| Crystal | Symmetry | Case | Functional | Remark | Result |
|---|---|---|---|---|---|
| a-HfO2-coated a-InGaZnO4 | - | In atom (bonded to 4 O at 2.01 to 2.18 Å; 2.4 Å from the defect's centre; 1.5 Å into the amorphous InGaZnO4 from the interface) at an O vacancy with added F (charge +1; 2.6 Å into the amorphous InGaZnO4 from the interface) in a stack | PBEsol ΔSCF on HSE06 geometries | atoms' shifts narrowly missed their lab check; one small model of the interface; includes a wider rearrangement of the stack | core-level In 3d binding-energy shift (relative to the mean line inside the amorphous InGaZnO4 without the defect) 0.19 eV; initial-state part of the In 3d shift (relative to the mean line inside the amorphous InGaZnO4 without the defect) 0.13 eV; final-state (screening) part of the In 3d shift (relative to the mean line inside the amorphous InGaZnO4 without the defect) 0.06 eV |
| N at the Σ3 (111)[1-10] symmetric tilt grain boundary in bcc W | - | one solute atom per 0.70 nm² | r2SCAN | only its sign was checked against measurements | Rice-Wang change in the work of separation per solute atom (negative if embrittling) (solute at its most stable site on either fracture surface) 0.20 eV; change in the work of separation per area (solute at its most stable site on either fracture surface) 0.05 J/m² |
| alpha-Al2O3 | R-3c, no. 167 | Ru_Al center, net magnetization 2 μB (q = -3), 1 μB (q = -4), metastable geometry for q = -3 | DD-r2SCAN | one charge is never the lowest (negative U); an unsure charge correction; one vibration describes it poorly; such values missed their lab check | Huang Rhys factor (charge -3, from the geometry of charge -4) 74; effective phonon energy (charge -3, along the -3/-4 configuration coordinate) 41 meV; effective phonon energy (charge -4, along the -3/-4 configuration coordinate) 51 meV; emission width at 0 K (hole capture at charge -4) 0.56 eV |
| HCl/Mo(110), clean surface | - | molecular adsorption, coverage 0.89 nm⁻² | r2SCAN+rVV10 | this method missed its lab check; at best metastable, as a reacted form is lower in r2SCAN+rVV10 | adsorption energy (negative if bound) -0.43 eV |
| antimony- and nitrogen-doped TiO2 anatase (1 Sb in place of titanium and 1 N in place of oxygen in 8 formula units) | - | stress-free Cm structure, most stable atomic arrangement found | r2SCAN+rVV10 | not checked against measurements | share of N in the valence band edge 0.45; share of O in the valence band edge 0.43; share of Ti in the valence band edge 0.11; share of Ti in the conduction band edge 0.98 |
| clean 2×1-reconstructed Si(001) surface | - | band of the wag of SiH2 bonded to Si (mixed with the wag of H bonded to two Si; one mode per cell) at the reacting site after the step Si2H6(g) → Si2H5* + H* (at the two atoms of one dimer (bare Si and bare Si)), cell area 2.4 nm² | PBEsol | not checked against measurements; the product may have lower forms | infrared intensity (per cell, field normal to the surface) 20 km/mol |
| (001)Ge/Al2O3 structure | - | Ge atom (bonded to 2 O at 1.72 to 1.96 Å and 2 Ge at 2.56 to 2.58 Å; 0.1 Å into the Ge from the interface) in a stack | HSE06 | one small model of the interface | intrinsic-atomic-orbital (IAO) charge of Ge (ground state) 0.90 e |
| wurtzite BeO | - | Si_Be center, neutral charge state | r2SCAN | - | distance from Si to O (the 2 nearest O) 1.72 Å; stretching force constant between Si and O (the 2 nearest O) 14.0 eV/Å²; distance from Si to O (the 3rd nearest O) 1.76 Å; stretching force constant between Si and O (the 3rd nearest O) 10.7 eV/Å²; distance from Si to O (the 4th nearest O) 1.89 Å; stretching force constant between Si and O (the 4th nearest O) 0.5 eV/Å² |
| the reaction C2H4* → 2 CH2* on Si-terminated Mo5Si3(110) | - | - | rev-vdW-DF2 | - | C-C distance in the transition state (breaking bond) 2.12 Å; magnitude of the transition state's imaginary frequency (rigid slab) 393 cm-1; net Bader charge on the adsorbate in the transition state -1.11 e; zero-point correction to the forward barrier -0.09 eV |
| gaseous SbOF2 | - | name: difluorooxoantimony | binary-encounter-Bethe (BEB) theory on Hartree-Fock orbitals with an ωB97M-V threshold | not checked against measurements | peak total electron-impact ionization cross section 6.26 Å²; electron energy at the peak of the ionization cross section 101 eV |
| AlMe2Cl adsorbed on fluorinated anatase TiO2(001), with 4.7 terminal F per nm² | - | molecular adsorption, coverage 0.78 nm⁻² | HSE06-D3//r2SCAN+rVV10 | not checked against measurements; the real surface's reconstruction is left out | adsorption energy (against half a free [AlMe2Cl]2 molecule) -0.85 eV |
| reaction Ni(iPr-dad)* → Ni* + iPr-dad* on Ni/Si-terminated NiSi(111) | - | iPr-dad: 1,4-diisopropyl-1,4-diazabutadiene | harmonic transition-state theory on optB88-vdW//rev-vdW-DF2 | the same calculation in rev-vdW-DF2 missed its lab check on barriers; the surface itself rearranges; the barrier may be too low, as DFT didn't follow the whole path; the barrier may be far too high, as the path may not begin at the reactant's lowest pose | log10 of the backward rate constant in s⁻¹ (300 °C, per site at unit coverages) 1.3 |
| short-circuited metal-ferroelectric-metal capacitor of P4mm BaTiO3(001) with RuO2-terminated SrRuO3(001) as the metal | - | thickness 21 cation planes, terminated by BaO, SrRuO3 in the cubic perovskite structure strained to match the ferroelectric, abrupt junctions, single-domain state | TASK on r2SCAN+rVV10 geometries | the same calculation in HSE06 missed its lab check; sensitive to spin; a band edge is near the Fermi level in r2SCAN+rVV10, so carriers may spill into the film | electron barrier (interface that the polarization points away from) 1.33 eV; electron barrier (interface that the polarization points toward) 0.39 eV; hole barrier (interface that the polarization points away from) 1.28 eV; hole barrier (interface that the polarization points toward) 2.22 eV |
| ZrO2 in the polar orthorhombic Pca2_1 structure with Ce replacing 6.25% of the cations, the dopants filling adjacent (001) cation planes of the polar phase in turn | - | stress-free Zr30Ce2O64 supercell, uniform ferroelectric switching through the tetragonal phase | r2SCAN | the same calculation in r2SCAN+rVV10 missed its lab check; real films switch at far lower fields | intrinsic coercive field from the path's steepest slope (forward) 8.0 MV/cm; intrinsic coercive field from the path's steepest slope (backward) 8.0 MV/cm |
| gas-phase reaction GeH3(SiH3) → GeH3 + SiH3 | - | - | a collision-limit estimate on r2SCAN-D4//PBE0-D3(BJ) | not checked against measurements | log10 of an upper bound on the high-pressure rate constant in s⁻¹ (200 °C) -13.7; log10 of an upper bound on the high-pressure rate constant in s⁻¹ (300 °C) -8.2; log10 of an upper bound on the high-pressure rate constant in s⁻¹ (400 °C) -4.4 |
| wurtzite GaN | P63mc | Ba on Ga's site | r2SCAN with HSE06 band edges | this method missed its lab check | highest stable charge 1 e; lowest stable charge -1 e |